{"compound": "Si", "space_group": "Fd3̄m, no. 227", "system": "Be replacing Si at a full screw dislocation, Burgers vector 1/2⟨110⟩, line along ⟨110⟩, core structure: glide set, reconstructed with a double period, one defect per 15.4 Å of line", "method": "DFT-r2SCAN", "nearest-neighbor distance of Be in bulk, q = -2 [Å]": 2.21, "Lowdin charge of Be, bulk defect in charge state -2 [e]": 1.36}